DFT results

At the HSE level, Al2TaNbO8 (Cm) (remark: doubtful: it includes the strain energy of another functional's geometry) shows an energy relative to the composition-weighted average of AlTaO4 and AlNbO4 in their Cmc21 forms of 1.766 meV atom⁻¹.